Computed values

EAM (force field) run on Co2PdNi6 (C2/m) (remark: without LO-TO splitting) finished: ω_max(Γ) = 291 cm-1
PET-MAD-S 1.6 (machine-learned potential) run on In3Te2 (R-3m, #166) (remark: without LO-TO splitting) finished: ω_max(Γ) = 101 cm-1
DFT-PBEsol run on CrV4Ti (C2/m, #12) (remark: without LO-TO splitting) finished: ω_max(Γ) = 280 cm-1
DFT-PBEsol run on Na2RbSbO4 (I-42m, #121) (remark: without LO-TO splitting) finished: ω_max(Γ) = 695 cm-1
MACE-MPA-0 (machine-learned potential) run on Sc3O (R-3c, #167) (remark: without LO-TO splitting) finished: ω_max(Γ) = 363 cm-1
DFT-PBEsol run on W3VN4 (Imm2, #44) (remark: without LO-TO splitting) finished: ω_max(Γ) = 625 cm-1
DFT-PBEsol run on NbY4N5 (I4, #79) (remark: without LO-TO splitting) finished: ω_max(Γ) = 511 cm-1
PET-MAD-S 1.6+D3(BJ) (machine-learned potential) run on AgLaSrSTe2 (Cmcm, #63) (remark: without LO-TO splitting) finished: ω_max(Γ) = 252 cm-1
PET-MAD-S 1.6 (machine-learned potential) run on Cu2AgSr (R3m, #160) (remark: without LO-TO splitting) finished: ω_max(Γ) = 195 cm-1
DFT-PBEsol run on Zn2Pb3S2Te3 (Cm, #8) (remark: without LO-TO splitting) finished: ω_max(Γ) = 321 cm-1
rVV10 run on VTeSe4 (P-1, #2) (remark: without LO-TO splitting) finished: ω_max(Γ) = 317 cm-1
DFT-PBEsol run on AgCaGe2 (P21/m, #11) (remark: without LO-TO splitting) finished: ω_max(Γ) = 243 cm-1
SevenNet-0 (machine-learned potential) run on Pt4Ca3Si2 (C2/m, #12) (remark: without LO-TO splitting) finished: ω_max(Γ) = 354 cm-1
PET-OMat-S (machine-learned potential) run on Y2MgTe4 (C2/m, #12) (remark: without LO-TO splitting) finished: ω_max(Γ) = 227 cm-1
DFT-PBEsol run on Ga3RhLa (I4mm, #107) (remark: without LO-TO splitting) finished: ω_max(Γ) = 241 cm-1
rVV10 run on nickel perrhenate (P-3m1, #164) (remark: without LO-TO splitting) finished: ω_max(Γ) = 980 cm-1
PET-OMat-S (machine-learned potential) run on AlCu3La2 (P63/mmc, #194) (remark: without LO-TO splitting) finished: ω_max(Γ) = 271 cm-1
DFT-PBEsol run on Au3TiMg2 (P4/mmm, #123) (remark: without LO-TO splitting) finished: ω_max(Γ) = 256 cm-1
DFT-PBEsol run on BaPd2GeAs (I4/mmm) (remark: without LO-TO splitting) finished: ω_max(Γ) = 204 cm-1
PET-OMat-S (machine-learned potential) run on BaNiSn2 (R-3m) (remark: without LO-TO splitting) finished: ω_max(Γ) = 173 cm-1
DFT-PBEsol run on TaNi (P4/nmm) (remark: without LO-TO splitting) finished: ω_max(Γ) = 226 cm-1
DFT-PBEsol run on FePt2Ni6 (C2/m) (remark: without LO-TO splitting) finished: ω_max(Γ) = 266 cm-1
EAM (force field) run on Al2CuTi (R-3m, #166) (remark: without LO-TO splitting) finished: ω_max(Γ) = 294 cm-1
DFT-PBEsol run on Sn3Ni2RhSc3 (P-62m, #189) (remark: without LO-TO splitting) finished: ω_max(Γ) = 253 cm-1
PET-OMat-S (machine-learned potential) run on Zn5Ni4Ir (P4/mmm, #123) (remark: without LO-TO splitting) finished: ω_max(Γ) = 234 cm-1
MACE-MPA-0 (machine-learned potential) run on CaSrSb (I4/mmm, #139) (remark: without LO-TO splitting) finished: ω_max(Γ) = 198 cm-1
DFT-PBEsol run on Ni5Co4 (I4/mmm, #139) (remark: without LO-TO splitting) finished: ω_max(Γ) = 288 cm-1
DFT-PBEsol run on Au6CuAl2 (Fmmm) (remark: without LO-TO splitting) finished: ω_max(Γ) = 279 cm-1
PET-MAD-S 1.6 (machine-learned potential) run on ScY4La4 (I4/mmm, #139) (remark: without LO-TO splitting) finished: ω_max(Γ) = 137 cm-1
DFT-PBEsol run on Pd4Sr2As3 (I-4m2, #119) (remark: without LO-TO splitting) finished: ω_max(Γ) = 265 cm-1
MACE-MPA-0 (machine-learned potential) run on CuPt2Hf (Pmmn, #59) (remark: without LO-TO splitting) finished: ω_max(Γ) = 170 cm-1
PET-OMat-S (machine-learned potential) run on Hf5MoN6 (P-62m) (remark: without LO-TO splitting) finished: ω_max(Γ) = 641 cm-1